TlCrTiCl6 [#15] | r2SCAN + SOC | magneto-crystalline anisotropy energy density K_MCA 0.22 MJ/m³ | MCA energy 0.17 meV per magnetic atom | μ₀H_K 2.3 T | magnetic hardness parameter κ 2.23 | theoretical limit of the magnetic energy product (BH)_max 11 kJ/m³
Li3TbBi2S6 [#12] | DFT-HSE06 (remark: 4f levels left out) | computed E_gap with SO coupling 1.98 eV | computed direct band gap with SOC 2.34 eV
HfPt2Au [#59], 197Au Mössbauer parameters | DFT-r2SCAN | nuclear quadrupole splitting of Au 1.98 mm/s | EFG tensor eigenvalue Vzz for Au 18.6 ×10²¹ V/m² | ηQ(Au) 0.20
MgIr4B4 [#86] | DFT-r2SCAN | absolute value of eQV_zz/h at the iridium nucleus 350 MHz | maximum iridium nuclear quadrupole resonance (NQR) frequency 178 MHz
Sr2Ca [Cm] | DFT-r2SCAN | density of states at the Fermi level 0.35 per eV per atom | unrenormalised electronic heat capacity coefficient 2.49 mJ/(mol K²)
Ga2GeTe [#122], nickel substituting for gallium | DFT-HSE06 | ε(−1/−2) − Ev 0.92 eV | Ec − ε(−1/−2) 0.22 eV
La2IrSi3 [Fmmm], 193Ir Mössbauer spectrum | DFT-r2SCAN | nuclear quadrupole splitting of Ir 7.21 mm/s | EFG tensor eigenvalue Vzz for Ir 46.7 ×10²¹ V/m² | ηQ(Ir) 0.07
a-Ge11Te89 | r2SCAN with HSE06's shift (remark: a learned potential made the glass; this method failed a lab check: Tauc gap, between like materials) | computed Tauc band gap 0.472 eV
CaCuScTe3 [#11] | HSE06 + SOC | intrinsic carrier conc. (T = 300 K) 1.8e+13 cm^-3
D024 HfPd3 [P63/mmc], holes | HSE06 + SOC | S (900 K, doping 1e+19 cm⁻³) 6 μV K⁻¹ | S (900 K, doping 1e+20 cm⁻³) 6 μV K⁻¹
BaAuZn2Ga [#107] | DFT-r2SCAN | EFG tensor eigenvalue Vzz for Au -11.6 ×10²¹ V/m² | ηQ(Au) 0.00
TiNb2Ir [#131] | DFT-r2SCAN | EFG tensor eigenvalue Vzz for Ir -6.68 ×10²¹ V/m² | ηQ(Ir) 0.39 | absolute value of eQV_zz/h at the iridium nucleus 132 MHz | maximum iridium nuclear quadrupole resonance (NQR) frequency 67.5 MHz
ScPt2Ge [#63] | DFT-r2SCAN | EFG tensor eigenvalue Vzz for Pt 18.7 ×10²¹ V/m² | ηQ(Pt) 0.64
BaIn2O4 [#14], native indium interstitial | DD-RSH-CAM | ε(+3/+1) − Ev 2.81 eV | Ec − ε(+3/+1) 1.11 eV
SrGa4 (101) [I4/mmm]/GeSb2Te4 (0001) [R-3m] Schottky contact | r2SCAN+rVV10 with HSE06 band edges (remark: this method failed a lab check: a barrier's change between two metals on one substrate) | Schottky barrier height for electrons 0.00 eV | Schottky barrier height for holes 0.13 eV
Th(AsO4)F [#12], at 300 kelvin | DFT-r2SCAN | lattice thermal conductivity along the a axis 3.6 W/(m·K)
Gd3U2O10 [#8] | r2SCAN+U | magnetization M 0.4 Bohr magnetons per atom
LaB [#63] | r2SCAN+rVV10 | plasma energy 4.52 eV | RMS Fermi velocity 4.94 ×10⁵ m/s | resistivity–mean free path product (ρλ) 13.0 ×10⁻¹⁶ Ω m² | lowest Drude plasma frequency 1.97 eV | maximum plasma frequency 6.62 eV | resistivity–mean free path product along the best axis 6.54 ×10⁻¹⁶ Ω m²
Sn3O4 [#135], chlorine substituting for oxygen, 8g position, fractional coordinates 0.33, 0.83, 0.25, growth environment where the defect forms most readily | r2SCAN with HSE06 band edges | E_form at the VBM (q = +1) 0.14 eV
Ni2PtSn6 [#162] | DFT-r2SCAN | EFG tensor eigenvalue Vzz for Pt 1.46 ×10²¹ V/m² | ηQ(Pt) 0.00
Ca2Ga2Se2S3 [#164] | HSE06 + SOC | σaa/τ at zero doping and T = 900 K 8.5e-05 ×10¹⁸ per Ω m s | relaxation-time-normalized electrical conductivity of the undoped crystal parallel to the c axis at 900 K 8.8e-06 ×10¹⁸ per Ω m s
AgCuCdSnSe4 [I-4], Gd on Cd's site | r2SCAN+rVV10 with HSE06 band edges (remark: 4f levels left out) | ε(+1/0) − Ev 0.61 eV | Ec − ε(+1/0) 0.01 eV
GeBi2Te4 on In2Se3-tet | r2SCAN+rVV10 with HSE06 band edges (remark: this method failed a lab check: barrier for holes) | hole barrier from the bottom layer into the top layer -0.187 eV
Li2ZnSnSe4 [Pc] | r2SCAN + SOC | intrinsic carrier conc. (T = 900 K) 4.6e+14 cm^-3
NiFeNbO4F2 [#6] | DFT-r2SCAN | TCW -374 K
Na2Ta4O11 [#167], native oxygen interstitial, in the growth environment that most promotes this defect | r2SCAN with HSE06 band edges (remark: further charges may be stable) | E_form at the VBM (q = +3) -0.83 eV | E_form at the VBM (q = +2) -0.12 eV
LiY2IrO6 [#14], 193Ir Mössbauer parameters | DFT-r2SCAN | nuclear quadrupole splitting of Ir 3.84 mm/s | EFG tensor eigenvalue Vzz for Ir 24.6 ×10²¹ V/m² | ηQ(Ir) 0.27
MgSO4 [Pnma], V on Mg's site, in the growth that favours it most | r2SCAN with HSE06 band edges | E_form at the VBM (q = +3) -4.10 eV | E_form at the VBM (q = +2) -3.94 eV | E_form at the VBM (q = +1) -2.54 eV | E_form at the VBM (q = 0) 0.91 eV | E_form at the VBM (q = -1) 8.48 eV
Ba2BN2F [Pnma], at 300 K | DFT-r2SCAN | frequency ω at which the normalized cumulative κL reaches 50% 37 cm⁻¹
Ba4BiPO [#107] | HSE06 + SOC | Seebeck coefficient along a at zero doping and T = 300 K -10 μV K⁻¹ | intrinsic Scc(300 K) -392 μV K⁻¹
Ta2Mn3Ir [#166] | r2SCAN + SOC | manganese orbital moment m_orb for the [0.50 1 −0.10] spin direction 0.026 μB
Y4CTe2 [C2/m] | r2SCAN+rVV10 | bulk resistivity times mean free path along the axis where the product is largest 103 ×10⁻¹⁶ Ω m²